Simulation summary

wurtzite aluminum nitride, complex of a magnesium-for-aluminum substitution and a beryllium-for-aluminum substitution, charge 0, spin 1, about C1 symmetry, nucleus: N with 3 Al at 1.88 to 1.89 Å, with the most spin / HSE06 / isotropic hyperfine parameter A_iso of ¹⁴N: 10.8 MHz / nitrogen-14 anisotropic hyperfine parameter (A∥ − a)/2: 17.7 MHz / ¹⁴N quadrupole coupling constant e²qQ/h: 5.77 MHz / ηQ: 0.01 / Voronoi spin population of the atom: 0.768 electrons / s-orbital spin population in the atom's PAW sphere: 0.017 electrons